Relaxed structures from a DFT study of N on O's site next to Zn on Sn's site in SnO2 (P42/mnm)

They can include metastable forms, forms that only their symmetry keeps from distorting, and reference structures, such as a clean host or a free molecule. Many lattices were held, and may come from another functional. Learned potentials proposed many of the starting structures, and made any amorphous part.

A supercell with the defect (1 N, 79 O, 39 Sn and 1 Zn atoms, charge +2, net moment 1 μB), relaxed in HSE06:
120
Lattice="9.5191 -4.7596 -6.4013 -4.7596 -9.5191 6.4013 -9.5191 4.7596 -6.4013" pbc="T T T"
O 1.014 -0.933 -11.076
O -3.228 1.406 -9.669
O 1.506 -3.316 -9.57
O -1.45 -1.418 -9.642
Sn 0.151 -0.173 -9.472
O -3.848 -5.639 -8.013
O -0.915 -3.826 -7.999
O 3.908 -3.842 -7.98
Sn -2.362 -2.368 -7.999
Sn 2.447 -2.43 -7.962
O -3.813 -0.923 -8.014
O -5.634 0.904 -8
O 0.989 -0.98 -7.88
N -4.82 -8.446 -6.621
O -3.559 -7.969 -6.56
O -1.523 -6.252 -6.413
O 3.282 -6.223 -6.403
Sn -0.003 -4.763 -6.401
Sn 4.782 -4.805 -6.391
Sn -4.751 -4.705 -6.406
O 1.502 -3.355 -6.387
O -3.288 -3.276 -6.392
O 6.312 -3.337 -6.372
O -6.206 -1.457 -6.401
O -1.446 -1.443 -6.393
Sn -4.725 -0.032 -6.397
O -3.269 1.427 -6.402
O -8.122 1.567 -6.385
O -0.997 -8.618 -4.834
O 3.799 -8.605 -4.802
Sn 7.082 -7.202 -4.81
Sn -2.378 -7.109 -4.779
Sn 2.357 -7.143 -4.806
Sn -7.318 -6.963 -4.815
O -3.854 -5.696 -4.827
O 0.869 -5.721 -4.808
O 5.656 -5.731 -4.792
O -5.7 -3.834 -4.799
O -0.915 -3.835 -4.8
O 3.9 -3.828 -4.81
Sn -7.151 -2.362 -4.802
Sn -2.347 -2.361 -4.784
Sn 2.41 -2.402 -4.805
O -8.581 -0.885 -4.814
O -3.811 -0.925 -4.786
O 0.948 -0.948 -4.803
O -5.633 0.908 -4.792
Sn -7.056 2.359 -4.763
O -3.396 -8.049 -3.252
O -6.188 -6.297 -3.268
O -1.415 -10.994 -3.159
Sn -0.017 -9.499 -3.214
Sn 4.731 -9.496 -3.205
O 6.216 -8.059 -3.182
O 1.423 -8.047 -3.201
O -1.483 -6.207 -3.196
O 3.281 -6.217 -3.206
Sn -4.772 -4.758 -3.221
Sn 0.014 -4.755 -3.2
Sn 4.762 -4.793 -3.21
Sn -9.582 -4.692 -3.184
O 1.521 -3.36 -3.22
O -8.098 -3.276 -3.206
O -3.298 -3.317 -3.22
O -6.227 -1.45 -3.197
O -10.972 -1.408 -3.249
Sn 0.097 -0.053 -3.182
Sn -9.492 0.024 -3.205
Sn -4.734 -0.028 -3.186
O -1.459 -1.413 -3.148
O -3.234 1.422 -3.137
Sn -11.886 -2.299 -1.689
O 1.017 -0.995 -1.695
Sn 2.339 -11.803 -1.574
O 0.887 -10.39 -1.575
O -5.645 -8.646 -1.622
O -0.99 -8.574 -1.639
O 3.813 -8.586 -1.599
Sn -7.127 -7.177 -1.62
Sn -2.428 -7.112 -1.611
Sn 2.365 -7.126 -1.6
O -8.592 -5.691 -1.639
O -3.89 -5.696 -1.625
O 0.928 -5.659 -1.592
O -5.73 -3.872 -1.63
O -10.499 -3.827 -1.57
O -0.912 -3.827 -1.609
Sn -7.154 -2.382 -1.604
Sn -2.425 -2.43 -1.596
Sn 2.454 -2.414 -1.631
O -3.856 -0.964 -1.594
O -8.635 -0.942 -1.596
O -1.425 -10.982 0.015
O 3.258 -10.91 0.043
Sn -0.081 -9.427 -0.018
O -3.328 -8.044 -0.015
O 1.423 -8.024 -0.003
O -6.227 -6.26 -0.008
O -10.946 -6.247 0.002
O -1.481 -6.192 -0.025
Sn -9.508 -4.783 -0.011
Sn -4.817 -4.777 -0.01
Sn -0.007 -4.752 -0.002
O -3.359 -3.374 -0.01
O -8.08 -3.316 -0.005
O -1.615 -1.507 0.009
Zn 0.194 -1.063 0.022
Sn -4.762 -9.509 0.053
O 0.836 -10.33 1.593
O -0.971 -8.544 1.598
Sn -7.137 -7.159 1.619
Sn -2.412 -7.093 1.567
O -8.606 -5.693 1.61
O -3.881 -5.676 1.603
O -0.91 -3.818 1.603
O -5.655 -8.602 1.67
O -1.409 -10.994 3.177
O -3.28 -8.047 3.173
O -6.239 -6.203 3.219
O -5.366 -8.299 4.943
